First-principles data

crystal & system & method & remark & net μ_spin per cell [μ_B] & maximum spin magnetic moment on a single atom [μ_B] \\
\hline
WTe2 & neutral W-on-Te antisite in a sheet, 36-atom cell & LDA & doubtful: the moment doesn't fit the electron count, so bands are partly filled on this k-mesh & 1.036 & 0.502 \\